Q: What does PET-OMat-S (machine-learned potential) give for MnCr2GeS6 in R3 (R3 order with 38% unlike pairs)?
A: The bulk elastic modulus is 58 GPa.

Q: What does hybrid DFT (HSE06) give for LaMn3O4 in Pm-3n?
A: The bulk elastic modulus is 139 GPa.

Task: estimate the PET-OMat-S (machine-learned potential) result for ordered Zr0.25Hf0.75Si0.75Ge0.25 in Pm.
Answer: bulk elastic modulus 141 GPa

Task: estimate the PET-OMAD-S (machine-learned potential) result for Ti4PbN2 in Cmcm.
Answer: bulk elastic modulus 169 GPa